Computed values

| compound | symmetry | system | method | remark | result | experimental value |
|---|---|---|---|---|---|---|
| La2Zn3Ge | Pmm2 | - | HSEsol | - | density of electronic states g(E) within roughly 0.4 eV on either side of the Fermi level 0.634 states/eV per atom | - |
| SiO2 | C2/m | - | PBEsol | - | enthalpy of formation -2.68 eV atom⁻¹ | SiO2 (alpha quartz, P3121): formation enthalpy -910.94 kJ/mol, or -3.1471 eV/atom |
| Sc2AsS | R-3m | (11-20) surface, 5.6 Å film | HSE06 | - | workfunction 3.52 eV | - |
| NiZnMg2O4 | Cmmm | - | r2SCAN | not the ground state | shear sound speed (polycrystalline) 4.564 km s⁻¹; θD^el 716.7 K | - |
| HfSbS4 | C2/m | - | rVV10 | - | K0 36 GPa | - |
| HfBaN2 | P4/nmm | Ta_Hf, site fraction 1/8 | PBEsol | - | substitutional energy 1.21 eV | - |
| Al2CuMo | Cmmm | - | MS-B86bl | - | density of electronic states g(E) within roughly 0.4 eV on either side of the Fermi level 0.379 states/eV per atom | - |
| Fe2Sr2BaO6 | I4/mmm | - | r2SCAN | not the ground state | density of electronic states g(E) within roughly 0.4 eV on either side of the Fermi level 0.139 states/eV per atom; degree of spin polarisation around EF -40.11 %; highest spin magnetic moment among all atomic sites 3.714 μB | - |
| ordered Sn0.5Si1.5GeC | P3m1 | Al_Si (next to 3 C and 1 Ge), site fraction 1/12 | r2SCAN | - | density of electronic states g(E) within roughly 0.4 eV on either side of the Fermi level 0.072 states/eV per atom | - |
| NbLaO4 | I4_1/a | Ge_Nb, site fraction 1/8 | r2SCAN+rVV10 | - | substitutional energy 6.35 eV | - |
| rhombohedral Bi2Te3 | R-3m | Sc substituting for Bi, 1 in 14 | r2SCAN+rVV10 | - | a 4.375 angstrom; lattice parameter c 31.57 angstrom; mean dopant-site bond length (CN = 6) 2.972 angstrom; volume change per atom -1.018 % | - |
| Sn4FeMn | I422 | - | HSE06 | - | calculated E_gap 0.00 eV | - |
| ordered In0.5Al0.5Se | C2/c | (0 0 1)-oriented surface, 22.1 Å thick layer | PBEsol | - | surface energy per unit area 0.49 J/m² | - |
| MnWTa2 | Fm-3m | (1 1 0)-oriented surface, 8.8 Å thick layer | HSE06 | - | density of electronic states g(E) within roughly 0.2 eV on either side of the Fermi level 0.578 states/eV per atom; degree of spin polarisation around EF -24.34 %; highest spin magnetic moment among all atomic sites 3.838 μB | - |
| Mg2Hg4SeS5 | P1 | - | r2SCAN | - | CBM effective mass 0.10 m_0 | - |
| Sc6Mg3O | R-3m | Sc_Mg×, supercell size: 40 atoms | r2SCAN | - | average outward movement of the atoms coordinating the defect site -0.006 angstrom; max. displacement of host atoms 0.056 angstrom | - |
| AgSO4 | I-4 | (1 0 0)-oriented surface, 5.9 Å thick layer | PBEsol | - | workfunction 7.23 eV | - |
| PdBaGeSi2 | I4mm | - | r2SCAN+rVV10 | doubtful: it includes the strain energy of another functional's geometry | enthalpy of formation -0.54 eV atom⁻¹ | - |
| Ag2O3 | Fdd2 | - | LDA | - | calculated largest Eg near the Fermi energy 0.385 eV; calculated HOMO-LUMO energy gap ΔEHL 0.385 eV | - |
| PtNi3Ti4Ge4 | P-43m | - | HISS | - | K0 176 GPa | - |
| TaSi2 | P3_212 | Cu_Ta, site fraction 1/9 | PBEsol | - | substitutional energy 3.16 eV | - |
| AuAgYMg | I4/mmm | - | PBEsol | - | density of electronic states g(E) within roughly 0.4 eV on either side of the Fermi level 0.559 states/eV per atom; shear modulus (VRH average) 30.91 GPa; Young's modulus (Voigt–Reuss–Hill average) 82.16 GPa; highest Γ-point phonon frequency of the simulation cell 229.0 cm⁻¹; E_mix (ref. MgYAu2 and MgYAg2, both P4/mmm) -9.676 meV/atom; Voigt-Reuss-Hill Poisson ratio ν_VRH 0.329 | - |
| CaGe2As2 | R-3m | sheet, 3 layers thick | rVV10 | - | energy of cleavage 0.77 J/m² | - |
| Pt7Co2 | Fmmm | - | PBEsol+DMFT | - | largest lasting magnetic moment of any d shell in the paramagnetic regime 1.678 μB; largest equal-time local magnetic moment of any d shell 1.961 μB; quasi-particle mass in units of the bare band mass 2.744 | - |
| AgRuSc4 | P4/mmm | Pt_Ru, site fraction 1/4 | r2SCAN | - | density of electronic states g(E) within roughly 0.4 eV on either side of the Fermi level 1.169 states/eV per atom | - |
| TiCuAl5 | R3m | Mn substituting for Ti, 1 in 4 | r2SCAN | doubtful: it includes the strain energy of another functional's geometry | substitutional energy -0.09 eV | - |
| SrMgNiGa | R3m | (11-20) surface, 8.5 Å film | PBEsol | - | surface energy per unit area 0.93 J/m² | - |
| PdCuAsO | P4/nmm | (100) surface, 7.8 Å film | HSE06 | - | density of electronic states g(E) within roughly 0.2 eV on either side of the Fermi level 0.159 states/eV per atom | - |
| ordered Zr0.5Ti1.5Mn | P4/mmm | Co_Mn, x_Co = 12.5% | PBEsol | - | density of electronic states g(E) within roughly 0.4 eV on either side of the Fermi level 1.086 states/eV per atom | - |
| Ag2ClBr | Fmm2 | (100) surface, 11.2 Å film | r2SCAN | - | electron affinity (EA) 4.35 eV | - |
| GaPdRhBa2 | P4/nmm | - | PBEsol | - | enthalpy of formation -0.50 eV atom⁻¹ | - |
| Co3Sc2Si | P6_3/mmc | (10-10)-oriented surface, 12.9 Å thick layer | PBEsol | - | surface energy per unit area 2.36 J/m² | - |